First-principles data

According to vdW-DF-C09, BaS3 (space group P-421m) (+1.5% biaxial strain in the (001) plane, other dimensions held) has a strain energy E_s of 3.569 meV atom⁻¹ and an average of the two in-plane principal stresses (tension taken as positive) of 1.545 GPa.
According to HISS, HfSn₂ (space group Cmcm, #63) (-2.25% (001) biaxial strain) has an average volume per atom of 21.8 A^3/atom.
At the PET-MAD-S 1.6 (machine-learned potential) level, CaAgCuSi₂ (space group I4̄m2, #119) (at 3 GPa) (remark: without LO-TO splitting) shows a highest Γ-point phonon frequency of 452 cm-1.
At the DFT-r2SCAN level, Ga2Te5 (space group I4/m) (remark: without LO-TO splitting) shows a highest Γ-point phonon frequency of 236 cm-1.